Computed values

## Mn3Ni2O8 [Pmn21, no. 31]
DFT (r2SCAN) results
T_C: 206 K
T_MFA: 316 K
spin-wave stiffness coefficient: 190 meV Å²
exchange stiffness constant A_ex: 2.9 pJ/m